Simulation summary

* hydroxylated monoclinic HfO2(-111), with 2.3 terminal OH and 2.3 bridging OH per nm², surface O atom (bonded to 3 Hf, and to Mo of the adsorbate; 1.1 Å below the adsorbate-free surface's top heavy atom) beside the adsorbed product of the step O-MoCl4* + H2O → O-MoCl3(OH)* + HCl (earlier: MoCl5 binds at O-H and loses Cl as HCl), coverage 0.76 per nm²: HSE06 ΔSCF on r2SCAN+rVV10 geometries (remark: its lab check passed, but had no case like this; the product may have lower forms) core-level O 1s binding energy (from the vacuum level of the adsorbate-free surface, calibrated to one measured line) 535.83 eV, core-level O 1s binding-energy shift (relative to the substrate's own line) 0.63 eV